DFT results

According to r2SCAN meta-GGA, one oxygen atom introduced into the amorphous Ru50Zr50 structure (cell average, transition state limiting the easiest long-range path) (remark: a learned potential made the glass) has a d_min(O–host) of 2.06 Å and a nearest-neighbour count of O of 3.7.